Task: estimate the PET-OMAD-S (machine-learned potential) result for CaLa2Te3 (P-3m1).
Answer: elastic stiffness c44 40.74 GPa, polycrystalline Poisson's ratio ν (Hill average) 0.347, aggregate compressional wave velocity VP 3.409 km/s, shear sound speed (polycrystalline) 1.649 km/s and Debye temperature (elastic) 173.3 K

Task: estimate the MACE-MPA-0 (machine-learned potential) result for CoPdGe2Si2 (R3m).
Answer: elastic stiffness c44 46.86 GPa, polycrystalline Poisson's ratio ν (Hill average) 0.382, aggregate compressional wave velocity VP 5.167 km/s, shear sound speed (polycrystalline) 2.259 km/s and Debye temperature (elastic) 303.8 K

Task: estimate the MACE-MPA-0 (machine-learned potential) result for CaNbO3 (R3c).
Answer: elastic stiffness c44 80.65 GPa, polycrystalline Poisson's ratio ν (Hill average) 0.332, aggregate compressional wave velocity VP 7.479 km/s, shear sound speed (polycrystalline) 3.748 km/s and Debye temperature (elastic) 534.7 K

Task: estimate the PET-OMAD-S (machine-learned potential) result for TaNb2As (I-4).
Answer: elastic stiffness c44 59.55 GPa, polycrystalline Poisson's ratio ν (Hill average) 0.344, aggregate compressional wave velocity VP 4.966 km/s, shear sound speed (polycrystalline) 2.424 km/s and Debye temperature (elastic) 315.5 K

Q: What does PET-OMAD-S+D3(BJ) (machine-learned potential) give for SbH4I (P4/nmm)?
A: The elastic stiffness c44 is 11.27 GPa, the highest Γ-point phonon frequency of the simulation cell is 1780 cm^-1 and the polycrystalline Poisson's ratio ν (Hill average) is 0.295.

Q: What does PET-MAD-S 1.6+D3(BJ) (machine-learned potential) give for AlAsSiS (P3m1)?
A: The elastic stiffness c44 is 11.05 GPa and the polycrystalline Poisson's ratio ν (Hill average) is 0.243.

Task: estimate the PET-OMat-S (machine-learned potential) result for TiFe3Al2 (P4/mmm).
Answer: elastic stiffness c44 97.32 GPa, polycrystalline Poisson's ratio ν (Hill average) 0.273, aggregate compressional wave velocity VP 6.730 km/s, shear sound speed (polycrystalline) 3.759 km/s and Debye temperature (elastic) 540.0 K

Task: estimate the PET-OMAD-S+D3(BJ) (machine-learned potential) result for Cs2CuAuBr6 (I4/mmm).
Answer: elastic stiffness c44 8.96 GPa, polycrystalline Poisson's ratio ν (Hill average) 0.254, aggregate compressional wave velocity VP 2.583 km/s, shear sound speed (polycrystalline) 1.483 km/s and Debye temperature (elastic) 159.8 K